DFT results

| formula | symmetry | system | functional | density of states within about 0.2 eV of the Fermi energy [states/eV per atom] |
|---|---|---|---|---|
| Ti2MoGe6 | C222 | (001) face, thickness t = 13.4 Å | HSE12 | 0.471 |